BrInO4Sb2 (space group P4/mmm, no. 123) by r²SCAN -> m_h* (harmonic average over directions) 0.758 mₑ, median photon energy of the optical transitions 5.987 eV
hcp Ag (space group P63/mmc), +4.5% shear strain between [0001] and [11-20] by SCC-DFTB (tight binding) -> theoretical band gap 0.00 eV [measured: unstrained Ag (Fm-3m): band gap = 0 eV (a metal, no gap)]
SrMgTi2SnO8 (space group Cm) by PBEsol -> cell volume per atom 12.5 Å³ per atom
Ag2AsCuO4 (space group I-4, no. 82) by PBEsol -> cell volume per atom 13.8 Å³ per atom
Cd2S2SeSn (space group P3m1, no. 156), on the lattice of Pb2SnS2Se by LDA (remark: doubtful: a control may not isolate what it is meant to, or may not be quite as described) -> lowest ω_opt(Γ) (< 0 if imaginary) -43.74 cm-1
Hg7SSe7Zn (space group P3m1, no. 156) by r²SCAN -> heat of formation -0.31 eV atom⁻¹
CdSTe3Zn3 (space group Cm, no. 8) by PBEsol -> m_h* (harmonic average over directions) 0.217 mₑ, modulus of rigidity (Hill average) 22.52 GPa, polycrystalline Young's modulus (Hill) 59.18 GPa, maximum zone-centre vibrational frequency of the computational cell 286.6 cm-1, mixing energy relative to Zn4STe3 and Cd4STe3 in the I-42m structure 5.418 meV/atom, ν (Hill average) 0.314
GaInLi2Mg2O6 (space group C2, no. 5) by RPA@r2SCAN -> mixing energy relative to LiMgInO3 and LiMgGaO3 in the Imm2 structure 9.746 meV/atom
lead(IV) chloride (space group C2/c, no. 15), at 4.5 GPa by GW (G₀W₀@HSE06) -> theoretical band gap 3.45 eV
ordered In0.375Ga0.625P (space group R3m, no. 160) by r²SCAN -> cell volume per atom 22.3 Å³ per atom
LiZrPtIn (space group F-43m) by HSE06 -> theoretical band gap 1.44 eV
KO6ScTi2 (space group Imm2, no. 44) by HSE06 -> theoretical band gap 3.85 eV